Calculated properties

| Compound | System | Theory | Remark | Result |
|---|---|---|---|---|
| reaction Rh(EtCp)(chd)* → Rh(cyclo[CH2CHCHCHCHCH])(EtCp)* + H* on Rh(111) precovered with 1.3 (EtCp) per nm² | 1.57 nm² cell, chd: 1,3-cyclohexadiene | harmonic transition-state theory on RPBE//rev-vdW-DF2 | may be too fast, as any rise to the separated fragments isn't counted; the reactant is unbound in this method, so this means little | log10 k_fwd (s⁻¹) at 200 °C 6.8; log10 k_fwd (s⁻¹) at 300 °C 7.8; log10 k_fwd (s⁻¹) at 400 °C 8.5 |
| the reaction CuI* + Al* → AlI* + Cu* on Cu(111) | - | harmonic transition-state theory on RPBE//rev-vdW-DF2 | the saddle is only one stage's, and another may be higher; a lower minimum lies just before the saddle; DFT didn't follow the whole path | base-10 logarithm of the per-site forward rate constant in s⁻¹ at 200 °C and unit coverages 13.0; base-10 logarithm of the per-site forward rate constant in s⁻¹ at 300 °C and unit coverages 13.1; base-10 logarithm of the per-site forward rate constant in s⁻¹ at 400 °C and unit coverages 13.1 |
| dissociation of adsorbed (CH3)2NNH2 into adsorbed CH3N(CH2)NH2 and H on NH-precovered Ir(111) (7.8 NH per nm²) | supercell area of 1.03 nm² | harmonic transition-state theory on r2SCAN+rVV10//rev-vdW-DF2 | the same calculation in rev-vdW-DF2 missed its lab check on clean surfaces' barriers; the layer has a lower arrangement that the search missed; may be too fast, as any rise to the separated fragments isn't counted | log10 k_fwd (s⁻¹) at 200 °C 0.2; log10 k_fwd (s⁻¹) at 300 °C 2.4; log10 k_fwd (s⁻¹) at 400 °C 3.9; log10 of the reactive sticking probability at 300 °C, assuming no blocking by the layer -7.0 |
| cyclo[CH2CH2CH2CHCH]* + * → cyclo[CH2CH2CHCHCH]* + H* on Ni/Si-terminated NiSi(010), Miller indices referred to axes with b < a < c | - | harmonic transition-state theory on optB88-vdW//rev-vdW-DF2 | the same calculation in rev-vdW-DF2 missed its lab check on barriers; the saddle has no imaginary mode on a rigid slab; the barrier may be too low, as DFT didn't follow the whole path | log10 k_fwd (s⁻¹) at 200 °C 0.3; log10 k_fwd (s⁻¹) at 300 °C 2.3; log10 k_fwd (s⁻¹) at 400 °C 3.8; lg(k_rev/s⁻¹) at 300 °C, site-normalised, unit coverages 4.8; common logarithm of the reaction probability per molecule striking the surface from the gas at 300 °C -0.1 |
| the reaction HCOOH* → HCOO* + H* on Mo(110) precovered with 2.3 acac per nm² | 1.75 nm² cell, acac: acetylacetonate | harmonic transition-state theory on rev-vdW-DF2 | this method missed its lab check on clean surfaces' barriers; the layer has a lower arrangement that the search missed | log10 k_fwd (s⁻¹) at 200 °C 10.9; log10 k_fwd (s⁻¹) at 300 °C 11.3; log10 k_fwd (s⁻¹) at 400 °C 11.6; lg(k_rev/s⁻¹) at 300 °C, site-normalised, unit coverages 0.7 |
| reaction Al(CH3CH(CH2)CH3)(EtCp)* → Al(CH3CH(CH2)CH3)* + (EtCp)* on Al-terminated NiAl(100) | - | harmonic transition-state theory on optB88-vdW//rev-vdW-DF2 | the same calculation in rev-vdW-DF2 missed its lab check on barriers; an adsorbate's ring lies on the surface, and has nearly left its metal; no saddle, as the path falls straight to the products | log10 k_fwd (s⁻¹) at 200 °C 10.2; log10 k_fwd (s⁻¹) at 300 °C 10.7; log10 k_fwd (s⁻¹) at 400 °C 11.1 |
| CH3CH(CH3)OH* dissociation to CH3C(CH3)OH* + H* on F/Ru(0001) with 11.8 F atoms/nm² | supercell area of 1.02 nm² | harmonic transition-state theory on RPBE//rev-vdW-DF2 | the barrier may be too high, as the path starts above the reactants' lowest state; the barrier may be too low, as DFT didn't follow the whole path; may be too fast, as any rise to the separated fragments isn't counted | log10 k_fwd (s⁻¹) at 200 °C -1.1; log10 k_fwd (s⁻¹) at 300 °C 1.4; log10 k_fwd (s⁻¹) at 400 °C 3.1 |
| Al(N(CH3)2)3(ads) + ZrI4(ads) → Al(N(CH3)2)3I(ads) + ZrI3(ads) on Al-terminated D0₂₃-ZrAl3(110) | - | harmonic transition-state theory on optB88-vdW//rev-vdW-DF2 | the same calculation in rev-vdW-DF2 missed its lab check on barriers; a lower path, on which other bonds change too, may exist | base-10 logarithm of the per-site forward rate constant in s⁻¹ at 200 °C and unit coverages -2.8; base-10 logarithm of the per-site forward rate constant in s⁻¹ at 300 °C and unit coverages -0.1; base-10 logarithm of the per-site forward rate constant in s⁻¹ at 400 °C and unit coverages 1.8; lg(k_rev/s⁻¹) at 300 °C, site-normalised, unit coverages 5.1 |
| AlCl3* + CuI* → AlCl3I* + Cu* step on the (101) facet of θ-phase CuAl2 with Al/Cu termination | - | harmonic transition-state theory on optB88-vdW//rev-vdW-DF2 | the same calculation in rev-vdW-DF2 missed its lab check on barriers; only an estimate, as no saddle converged; further bonds break past the saddle | base-10 logarithm of the per-site forward rate constant in s⁻¹ at 200 °C and unit coverages 4.6; base-10 logarithm of the per-site forward rate constant in s⁻¹ at 300 °C and unit coverages 6.0; base-10 logarithm of the per-site forward rate constant in s⁻¹ at 400 °C and unit coverages 7.0; lg(k_rev/s⁻¹) at 300 °C, site-normalised, unit coverages 11.1 |
| the reaction Ru(cyclo[CCHCHCHCH])(Cp)* → Ru(Cp)* + cyclo[CCHCHCHCH]* on Al/Ru-terminated RuAl(110) | - | harmonic transition-state theory on RPBE//rev-vdW-DF2 | an adsorbate's ring lies on the surface, and has nearly left its metal; the barrier may be too low, as DFT didn't follow the whole path | log10 k_fwd (s⁻¹) at 200 °C 5.8; log10 k_fwd (s⁻¹) at 300 °C 7.1; log10 k_fwd (s⁻¹) at 400 °C 8.0 |
| reaction SiCH3* + H* → CH4* + Si* on Si-terminated HfSi(210) (axes b < c < a) | - | harmonic transition-state theory on r2SCAN+rVV10//rev-vdW-DF2 | the same calculation in rev-vdW-DF2 missed its lab check on barriers; a lower path, on which other bonds change too, may exist | base-10 logarithm of the per-site forward rate constant in s⁻¹ at 200 °C and unit coverages -9.0; base-10 logarithm of the per-site forward rate constant in s⁻¹ at 300 °C and unit coverages -5.2; base-10 logarithm of the per-site forward rate constant in s⁻¹ at 400 °C and unit coverages -2.4; lg(k_rev/s⁻¹) at 300 °C, site-normalised, unit coverages -8.3 |
| adsorbed CH2CNH → adsorbed CH2CN + adsorbed H on η2-CuAl(001) with Al/Cu termination, lattice axes labelled so that b < c < a | - | harmonic transition-state theory on r2SCAN+rVV10//rev-vdW-DF2 | the same calculation in rev-vdW-DF2 missed its lab check on barriers | log10 k_fwd (s⁻¹) at 200 °C -2.5; log10 k_fwd (s⁻¹) at 300 °C 0.3; log10 k_fwd (s⁻¹) at 400 °C 2.2; lg(k_rev/s⁻¹) at 300 °C, site-normalised, unit coverages 1.1; common logarithm of the reaction probability per molecule striking the surface from the gas at 300 °C 0.0 |
| reaction Co(Me-amd)2* → Co(CH3NC(CH2)NCH3)(Me-amd)* + H* on Si-terminated CoSi2(111) precovered with 5.4 CH3 per nm² | 1.49 nm² cell, Me-amd: N,N'-dimethylacetamidinate | harmonic transition-state theory on RPBE//rev-vdW-DF2 | the surface itself rearranges; an adsorbed state may be short-lived; may be too fast, as any rise to the separated fragments isn't counted; the reactant is unbound in this method, so this means little | log10 k_fwd (s⁻¹) at 200 °C -3.1; log10 k_fwd (s⁻¹) at 300 °C -0.4; log10 k_fwd (s⁻¹) at 400 °C 1.5 |